First-principles data

## monoclinic Sr2(O2)F2 (C2/m)
r²SCAN results
V/N: 15.5 Å3/atom

## YSc2O4 (Pm)
r²SCAN results
shear modulus: 95.5 GPa
Young modulus: 240 GPa